{"formula": "Cl diffusion along the Σ27 (115)[1-10] symmetric tilt grain boundary in fcc Cu", "xc": "r2SCAN", "remark": "this method missed its lab check", "migration energy of the substitutional chlorine–copper vacancy complex along [11̄0] [eV]": 0.74, "migration energy of the substitutional chlorine–copper vacancy complex along [552̄] [eV]": 1.06, "diffusion barrier of the Cl interstitial or interstitialcy along [11̄0] [eV]": 0.43, "diffusion barrier of the Cl interstitial or interstitialcy along [552̄] [eV]": 1.44}